{"compound": "SiO2 on 4H-SiC(11-20)", "system": "Si atom (bonded to 2 O at 1.76 to 1.79 Å, 1 C at 1.81 Å and 1 Si at 2.31 Å; 2.6 Å from the defect's centre; 0.8 Å into the amorphous SiO2 from the interface) at Si on C's site (charge +2; 0.3 Å into the 4H-SiC from the interface) in a stack", "method": "r2SCAN ΔSCF on HSE06 geometries", "remark": "atoms' shifts narrowly missed their lab check; one small model of the interface; includes a wider rearrangement of the stack; atoms move off their sites; the frozen core made Si's shifts 12% too large in test molecules; includes this model's interface dipole; not converged with the cell's size", "Si 2p CLS vs. the mean BE inside defect-free 4H-SiC [eV]": 2.15}